DFT results

Q: What does DD-RSH-CAM give for an interstitial H atom in Ba₃Sn₂P₄ (space group P2₁/c)?
A: The (+1/−1) thermodynamic transition level above the valence band edge is 1.23 eV and the (+1/−1) thermodynamic transition level below the conduction band edge is 0.20 eV.

Task: estimate the HSE06 hybrid DFT result for a defect pair of substitutional F on the O site and an O monovacancy in α-quartz silica (space group P3₂21) (remark: F_O–v_O(+3) may not be converged).
Answer: (+3/+1) thermodynamic transition level above the valence band edge 1.94 eV and (+3/+1) thermodynamic transition level below the conduction band edge 5.84 eV

Task: estimate the r2SCAN with HSE06 band edges result for substitutional Mg on the Al site in CuAl₃P₂Se₂ (space group P-4m2) (site 2f at 0.5 0.5 0.26).
Answer: (0/−1) thermodynamic transition level above the valence band edge 0.18 eV and (0/−1) thermodynamic transition level below the conduction band edge 1.73 eV

Q: What does r2SCAN with HSE06 band edges give for a Se monovacancy in Al₂GeSe (space group I-42d) (remark: further charges may be stable)?
A: The (+2/0) thermodynamic transition level above the valence band edge is 0.62 eV, the (+2/0) thermodynamic transition level below the conduction band edge is 1.19 eV, the (0/−2) thermodynamic transition level above the valence band edge is 1.35 eV and the (0/−2) thermodynamic transition level below the conduction band edge is 0.46 eV.

Task: estimate the r2SCAN+rVV10 with HSE06 band edges result for substitutional P on the S site in hafnium trisulfide (space group Cmcm) (site 8g at 0.2 0.91 0.25) (remark: further charges may be stable).
Answer: (+3/+1) thermodynamic transition level above the valence band edge 0.21 eV, (+3/+1) thermodynamic transition level below the conduction band edge 1.58 eV, (+1/0) thermodynamic transition level above the valence band edge 0.67 eV, (+1/0) thermodynamic transition level below the conduction band edge 1.12 eV, (0/−1) thermodynamic transition level above the valence band edge 1.13 eV and (0/−1) thermodynamic transition level below the conduction band edge 0.66 eV

Task: estimate the PBE0 result for a vacancy of Si next to interstitial H in Si2N2O (space group Cmc21) (remark: the host may rearrange around v_Si–H_i(-1)).
Answer: (−1/−2) thermodynamic transition level above the valence band edge 3.47 eV

Task: estimate the HSE06 hybrid DFT result for an interstitial Li atom in CdI2-type hafnium diselenide.
Answer: (+1/0) thermodynamic transition level above the valence band edge 1.16 eV and (+1/0) thermodynamic transition level below the conduction band edge 0.01 eV

Q: What does r2SCAN with HSE06 band edges give for substitutional C on the N site in SrBe₂N₂ (space group I4/mcm)?
A: The (+1/0) thermodynamic transition level above the valence band edge is 0.76 eV, the (+1/0) thermodynamic transition level below the conduction band edge is 2.31 eV, the (0/−1) thermodynamic transition level above the valence band edge is 1.98 eV and the (0/−1) thermodynamic transition level below the conduction band edge is 1.08 eV.